According to LDA, an atomically thin sheet of BiSnSbTe$_{4}$ in C2/m, #12 (N = 2 layers) has an E$_{vac}$ − E$_{VBM}$ of 5.07 eV.
According to PBEsol, ordered Sc$_{0.5}$Al$_{0.5}$N(101) in I4$_{1}$/amd, #141 (7.7 Å thin film) has an E$_{vac}$ − E$_{VBM}$ of 3.41 eV.